First-principles data

| formula | space group | theory | result | measured |
|---|---|---|---|---|
| La₃Hg₂ | I4/mmm, no. 139 | DFT-r2SCAN | PDOS(EF) of lanthanum 5d orbitals per eV per atom of La 1.05; PDOS(EF) of lanthanum 4f orbitals per eV per atom of La 0.12; PDOS(EF) of mercury 5d orbitals per eV per atom of Hg 0.032 | - |
| CaCo₄Sn₁₂ | Im-3, no. 204 | DFT-r2SCAN | average volume of calcium atoms by Bader partitioning 15.2 Å^3; average volume of cobalt atoms by Bader partitioning 15.4 Å^3; average volume of tin atoms by Bader partitioning 25.9 Å^3 | - |
| Ba₃Zn₂Ga₃ | C2/m, no. 12 | DFT-r2SCAN | ε′(633 nm) -6.7; imaginary permittivity ε″ at 633 nm 12 | - |
| Ba3(BO3)Br3 | P-1 | r²SCAN+rVV10 | K0 37 GPa | - |
| K₂Ag(CO₃)₂ | C2/m, no. 12 | DFT-r2SCAN | formation energy from the elements -1.5 eV/atom | - |
| bismuth(III) telluride | R-3c, no. 167 | r²SCAN+rVV10 | average electron effective mass 0.18 m_e | Bi2Te3 (tetradymite, R-3m): electron mass 0.58 m_e (density-of-states) |
| Ba₂Ag₃Zn₄Al | P-4m2, no. 115 | DFT-r2SCAN | bulk resistivity times mean free path along the axis where the product is largest 30.3 ×10⁻¹⁶ Ω m² | - |
| Pb₄IF₇ | Cmcm, no. 63 | DFT-r2SCAN | lead 6s occupation number per atom 1.9; occupied Pb 6s band center relative to the valence band maximum -5.58 eV; lead 6p occupation number per atom 0.8; occupied Pb 6p band center relative to the valence band maximum -3.93 eV; iodine 5p occupation number per atom 5.4; occupied I 5p band center relative to the valence band maximum -0.77 eV | - |
| Ca₅Sn₃ | P6₃/mcm, no. 193 | DFT-r2SCAN | interband imaginary permittivity ε″ at 3 eV 8.3; interband imaginary permittivity ε″ at 5 eV 6.2 | - |
| BaAgTe₂S₄ | I-42m, no. 121 | r²SCAN+rVV10 | density of states at the Fermi level with spin-orbit coupling 0.28 per eV per atom | - |
| Zr₂NbCu | P4/mmm, no. 123 | DFT-r2SCAN | K0 118 GPa | - |
| RbK₅As₂ | P3m1, no. 156 | r²SCAN+rVV10 | hole effective mass mh* in the (001) plane 4.3 m_e; hole effective mass along the c axis 4.1 m_e | - |